Calculated properties

Compound; Space group; Method; Result
Ti2WCr3; P4/mmm; MACE-MPA-0 (machine-learned potential); mean atomic volume 14.1 Å^3/atom
Sc₅Hf₃As₈; R3̄m; r²SCAN; mean atomic volume 20.1 Å^3/atom
TbRu2CP; Cmcm; SevenNet-0 (machine-learned potential); heat of formation -0.72 eV per atom
TiMnInC; P63mc; r²SCAN; "density of states within about 0.2 eV of the Fermi energy 0.426 states/eV per atom; spin polarisation in the vicinity of the Fermi level 18.16 %; Hill shear modulus 87.26 GPa; E_VRH 203.1 GPa; elastic stiffness coefficient c11 231.3 GPa; elastic stiffness coefficient c12 46.96 GPa"